First-principles data

## chlorine transfer to the surface (NiCl2* → NiCl* + Cl*) on Si-terminated NiSi2(111) with an initial Si adatom density of 15.6 nm⁻², supercell area of 1.15 nm²
RPBE//rev-vdW-DF2 results
remark: an adsorbed state may be short-lived; it may split as it lands
activation barrier from the adsorbed reactant: 0.02 eV

## dangling bond of Ge3≡Ge• type near the Ge(001)/GeO2 interface, 0.9 Å into the Ge from interface 1, total charge 0, reaction: Ge-Cl + H2O → Ge-OH + HCl
r2SCAN+rVV10 results
remark: one path at one site in one model; the products have a lower arrangement; not checked against measurements
energy of the final state relative to the neutral passivated site alone and H2O in the gas: 0.28 eV

## m-zirconium dioxide, defect pair of an O self-interstitial and a substitutional Hf impurity at the Zr site, charge +2, atom: Zr with 8 O at 2.05 to 2.29 Å, 2.3 Å from the defect
r2SCAN ΔSCF results
remark: such values missed their lab check, which had only other elements
core-level Zr 3d binding-energy shift (relative to the perfect crystal): 0.63 eV
initial-state part of the Zr 3d shift (relative to the perfect crystal): 0.64 eV
final-state (screening) part of the Zr 3d shift (relative to the perfect crystal): -0.01 eV

## α-cristobalite SiO2(101) with 4.9 single silanols per nm², reaction O-AlMeCl* + H2O + H2O → O-AlCl(OH)* + CH4 + H2O (co-reactant's ligand exchange; following O-H* + AlMe2Cl → O-AlMeCl* + CH4; the grafted Al is bonded to one O and one OH of the surface), 1.63 nm² cell
ωB97M-V//r2SCAN+rVV10 with a CCSD(T) cluster correction results
remark: r2SCAN+rVV10 missed its lab check on barriers; the path ends above the lowest product, and the step's own rise may be far lower
overall barrier (largest rise from any state to a later one, desorption included): 1.69 eV

## Ga/Pt(111) (single adatom)
transition-state theory on RPBE with r2SCAN+rVV10's prefactor results
remark: the same calculation in r2SCAN+rVV10 missed its lab check on barriers; only a scale, as the barrier is under 3 kT
rate per path of hopping in the easiest direction (250 °C): 1.3e+11 s⁻¹
rate per path of hopping in the easiest direction (400 °C): 2.6e+11 s⁻¹

## amorphous In-Ga-Zn oxide (In:Ga:Zn = 5:1:6), In atom (bonded to 6 O; to 5 O without the defect; 3.17 Å from the defect) at an O vacancy (charge +2; the missing O was bonded to 3 In; nearest metals In at 2.1 Å, In at 2.3 Å, In at 2.4 Å, In at 3.0 Å and In at 3.2 Å)
LAK on r2SCAN geometries results
remark: such values missed their lab check, which had only other elements; a learned potential made the glass
quadrupole coupling C_Q of ¹¹⁵In: -196 MHz

## the reaction HCOOH* → COOH* + H* on Ru(0001) precovered with 2.5 acac per nm², 1.59 nm² cell, acac: acetylacetonate
RPBE//rev-vdW-DF2 results
remark: the saddle is mainly another motion than the bond's breaking; the clean surface's cell may differ in width; the top lies below the separated reactants or products
energy of the transition state less that on the clean surface, both relative to the gas: 0.06 eV

## the aqueous cleavage of the Ge-Si bond of Ge(SiH3)2(OH)-SiH3 (a cluster model of SiGe) by water (helped by NH3), 3 further explicit waters, etchant at 1 mol/L, associative path
r2SCAN-D4/SMD//B3LYP-D4 results
remark: this method missed its lab check
Gibbs energy of the reactant complex relative to the separated reactants (25 °C): 13.1 kJ/mol
Gibbs energy of the first intermediate relative to the separated reactants (adduct, 25 °C): 42.5 kJ/mol
Gibbs energy of the second intermediate relative to the separated reactants (with the bond broken and a new group on the center, 25 °C): 112.9 kJ/mol
Gibbs energy of the third transition state relative to the separated reactants (H transfer, 25 °C): 104.2 kJ/mol
Gibbs energy of the product complex relative to the separated reactants (25 °C): 6.7 kJ/mol

## gas-phase dissociation TaCl4(hfac)⁺ → TaCl4⁺ + hfac, hfac: hexafluoroacetylacetonato
ωB97M-V//ωB97X-D3(BJ) results
remark: not checked against measurements
dissociation energy at 0 K: 1.54 eV

## GaN(10-10) with each surface Ga terminated by one F and each surface N by one H, etch step *Ga + *NH + HCl(g) + H2O(g) → *Ga-Cl + *NH-H + H2O(g) (HCl splitting its H-Cl bond over Ga and NH, with H2O as the proton's relay), cell area 0.99 nm²
transition-state theory on RPBE//r2SCAN+rVV10 results
remark: not checked against measurements; a barrierless path may exist
log10 of the rate constant of crossing the barrier in s⁻¹ (from the adsorbed state, 25 °C): -27.2
log10 of the rate constant of crossing the barrier in s⁻¹ (from the adsorbed state, 250 °C): -11.2

## zircon (ZrSiO4), defect pair of an O monovacancy and a substitutional La impurity at the Zr site, charge -2, spin 1/2, about Cs symmetry, nucleus: O with 1 Si at 1.69 Å and 2 Zr at 2.11 to 2.32 Å, 2.32 Å from the atom with the most spin
DFT-HSE06 results
principal ¹⁷O hyperfine value (smallest in size): 8.31 MHz
principal ¹⁷O hyperfine value (middle in size): 9.98 MHz
principal ¹⁷O hyperfine value (largest in size): 12.3 MHz
core-polarization part of the isotropic ¹⁷O hyperfine coupling: -0.71 MHz

## a Si dangling bond (backed by three O) with added SH near the interface of SiO2 on Si0.5Ge0.5(001) strained to Si, 3.2 Å into the amorphous SiO2 from interface 2
DFT-HSE06 results
remark: one site in one model; shallow levels aren't counted; a lower structure may be missing; its depth differs with its charge
stable charge across the gap of Si0.5Ge0.5: 0.00 e

## Me-amd adsorbed on Al-terminated Ni2Al3(10-11), Me-amd: N,N'-dimethylacetamidinate
RPBE//rev-vdW-DF2 results
remark: the same calculation in rev-vdW-DF2 missed its lab check
formation energy (against CH4(g), NH3(g) and H2(g)): 3.59 eV

## amorphous oxide of In and Ga in the atomic ratio 2:1, 16 non-hydroxyl O atoms (those within 4 Å of the defect) at interstitial H (charge -1; as a hydroxyl; nearest metals Ga at 2.4 Å, In at 2.5 Å, In at 2.7 Å, In at 2.9 Å and In at 3.0 Å)
DFT-r2SCAN results
remark: not checked against measurements; a learned potential made the glass; the structure isn't a minimum in HSE06; it may ionize in a larger cell; metals trap two of the electrons, and in HSE06 such forms are almost never as stable as charge +1; without the cell's charged background, about 0.2 eV higher per unit of positive charge
mean initial-state O 1s binding-energy shift (relative to the same atoms without the defect): -0.04 eV

## Ge-substituted GaP (F-43m, 1.56% Ge occupancy on the Ga site, 3.9×10²⁰ cm⁻³), regularly spaced neutral dopants, constrained to the pristine r2SCAN cell, no SO coupling
DFT-r2SCAN results
remark: not checked against measurements; its carriers are neither clearly free nor bound
shift of the valence band edge on doping (aligned at the host's cores): -0.017 eV
spectral weight kept by the valence band edge: 100 %
share of the valence band edge on Ge: 0.2 %

## reaction SiCl4* → SiCl3* + Cl* on Ru/Si-terminated CsCl-type RuSi(110) precovered with 12.3 O per nm², supercell area of 0.97 nm²
RPBE//rev-vdW-DF2 results
remark: the layer has a lower arrangement that the search missed; the surface itself rearranges; counts from the reactant's rearranged layer; the search may have missed a lower arrangement of the layer; may include a further rebuilding of the surface; only an estimate, as no saddle converged; DFT didn't follow the whole path
energy of the transition state relative to the gas-phase reactant: 2.66 eV

## the gas-phase reaction Ru(EtCp)(dmpd) + Si(NH2)4 → Ru(EtCp)(NH2) + Si(NH2)3(CH(C(CH2)(CH3))2), second reactant: a molecular model of an amino group; surface modeled: silicon nitride; dmpd: 2,4-dimethylpentadienyl
ωB97M-V//ωB97X-D3(BJ) results
remark: another of the model's groups binds in the highest saddle, which may lie too low
Eckart tunneling factor at the highest transition state (100 °C): 1
Eckart tunneling factor at the highest transition state (200 °C): 1
Eckart tunneling factor at the highest transition state (300 °C): 1
Eckart tunneling factor at the highest transition state (400 °C): 1

## 3C-silicon carbide, substitutional Be impurity at the Si site, 3C polytype, charge 0, spin 1, about C2v symmetry, nucleus: C with 4 Si at 1.89 to 1.90 Å, 3.0 Å from the atom with the most spin, mean of 4 alike
PBEsol on HSE06 geometries results
isotropic ¹³C hyperfine coupling a: 3.35 MHz
axial ¹³C hyperfine coupling b (A∥ = a + 2b): 2.44 MHz
net spin on the atom (in its Voronoi cell): 0.045 electrons

## Ge(100)-(2×1), with one SH and one H on each dimer, and every SH on the same side of the row, etch step (*Ge)2(*GeH)Ge(SH) + H2O(g) + H2O(g) → (*Ge)2(*GeH)Ge(OH) + H2O(g) + H2S(g) (H2O replacing SH, with a second H2O as the proton's relay), at a site where one Ge atom starts bonded to S at 2.26, Ge at 2.45, Ge at 2.46, Ge at 2.50 Å, 1.28 nm² cell
transition-state theory on HSE06-D3(BJ)//r2SCAN+rVV10 results
remark: r2SCAN+rVV10 missed its lab check on barriers; the products lie above the transition state
log10 of the rate constant of crossing the barrier in s⁻¹ (from the adsorbed state, 25 °C): -9.0
log10 of the rate constant of crossing the barrier in s⁻¹ (from the adsorbed state, 250 °C): -0.2
log10 of the rate constant of crossing the barrier in s⁻¹ (from the adsorbed state, 600 °C): 4.4

## adsorbate-free Cu(111), surface Cu atom (bonded to 9 Cu, and to Al of the adsorbate; level with the adsorbate-free surface's top heavy atom; one of 2 alike) beside the adsorbed product of the step AlMe2(OiPr) → AlMe(OiPr)* + Me*, adsorbed at a surface density of 1.14 × 10¹⁴ per cm²
r2SCAN+rVV10 results
remark: the product may have lower forms
shortest bond length Cu-Cu: 2.47 Å
longest bond length Cu-Cu: 2.57 Å
bond length Cu-Al (to the adsorbate): 2.46 Å

## amorphous indium gallium zinc oxide with an atomic ratio of In:Ga:Zn = 4:1:1, In atom (with a share of the trapped electrons; neighbours O at 2.10, 2.14 and 2.41 Å; nearest metal Zn at 2.80 Å; 1.52 Å from the defect) at an O vacancy (charge 0; the missing O was bonded to 3 In and 2 Zn; nearest metals In at 1.5 Å, In at 2.3 Å, In at 2.4 Å, Zn at 2.4 Å and Zn at 2.5 Å)
DFT-r2SCAN results
remark: such values missed their lab check, which had only other elements; a learned potential made the glass
quadrupole coupling C_Q of ¹¹⁵In: 421 MHz
field-gradient asymmetry η: 0.51

## nickel monoaluminide (NiAl) in Pm-3m, No. 221, defect complex of Si_Al with off-centre O_Ni, CsCl prototype, 108 sites in the supercell, d = 2.63 Å, site distance 2.48 Å, common host neighbours: 1, 3 Al + 1 Ni around O
RPBE on rescaled r2SCAN geometries results
remark: not checked against measurements; may include binding to the vacancy beside O
binding energy (positive if they attract): -0.187 eV

## gaseous TeO2Br2, name: dibromodioxotellurium
binary-encounter-Bethe (BEB) theory on G0W0 levels//ωB97X-D3(BJ) results
remark: not checked against measurements
electron-impact ionization rate coefficient (Maxwellian electrons, kT = 2 eV): 2.4e-16 m³/s
electron-impact ionization rate coefficient (Maxwellian electrons, kT = 3 eV): 2.4e-15 m³/s
electron-impact ionization rate coefficient (Maxwellian electrons, kT = 5 eV): 1.8e-14 m³/s
electron-impact ionization rate coefficient (Maxwellian electrons, kT = 10 eV): 9.9e-14 m³/s

## germanium monotelluride (GeTe) in R3m, No. 160, polar rhombohedral structure, in biaxial tension in (10-10), equal strains in the plane, free along its normal
RPBE results
remark: past the first instability in r2SCAN
mean in-plane true stress (at 18% biaxial strain): 2.64 GPa